DFT results

Task: estimate the LDA result for a Cl$_\text{S}$ center (site 3 of 5) in Hf$_3$S$_5$Te in P3m1 (sublattice concentration 1/20) (remark: doubtful: it includes the strain energy of another functional's geometry).
Answer: substitution energy -0.21 eV

Q: What does HSE give for the (100) TlSe-type In$_{0.5}$Ga$_{0.5}$Se surface (12.2 Å thick layer)?
A: The calculated band gap is 0.00 eV.

Q: What does HSE give for a V$_\text{N}^{×}$ center in HgZnC$_4$N$_4$S$_4$ in P1 (28-atom simulation cell, with respect to the elemental phases) (remark: doubtful: it includes the strain energy of another functional's geometry)?
A: The formation energy is 2.75 eV.

Q: What does N12 give for a V$_\text{Cu}^{×}$ center (site 2 of 3) in NiCu$_5$Al$_6$ in Cmmm (supercell of 36 atoms)?
A: The density of states within about 0.4 eV of the Fermi level is 0.206 states/eV per atom.